a free-standing (110) film of 8 cation layers cut from monoclinic (P21/c) Hf0.5Zr0.5O2, Hf and Zr in alternate planes, with 1 H2O taken up on each face per 38 Å² cell by PBEsol on r²SCAN+rVV10 geometries (remark: not checked against measurements) -> energy relative to the bulk monoclinic (P21/c) phase and free H2O at 0 K 205.5 meV per cation, energy of the crystal that it was cut from relative to the bulk monoclinic (P21/c) phase 0.1 meV per cation
a free-standing (110) film of 6 cation layers cut from tetragonal (P42/nmc) ZrO2, indexed on a 3.6 × 3.6 × 5.2 Å cell, with 3 H2O taken up on each face per 26 Å² cell by LDA on r²SCAN+rVV10 geometries (remark: not checked against measurements) -> energy relative to the bulk monoclinic (P21/c) phase and free H2O at 0 K -254.2 meV per cation, energy of the crystal that it was cut from relative to the bulk monoclinic (P21/c) phase 54.7 meV per cation
free-standing (101) slab of tetragonal (P42/nmc) HfO2 with 5 cation layers, indexed on a 3.6 × 3.6 × 5.2 Å cell, with 5 H2O taken up on each face per 45 Å² cell by LDA on r²SCAN+rVV10 geometries (remark: not checked against measurements; it may have no barrier to the lower form; only metastable) -> energy relative to the bulk monoclinic (P21/c) phase and free H2O at 0 K -186.7 meV per cation